| formula | space group | case | functional | result |
|---|---|---|---|---|
| Rb13Fe17O32 | P1 | - | r²SCAN+U | ρ_calc 4.11 g/cm³ |
| In16O23(O2) | P1 | spin polarization neglected | r2SCAN | ρ_calc 6.98 g/cm³; cohesive energy 4.43 eV/atom |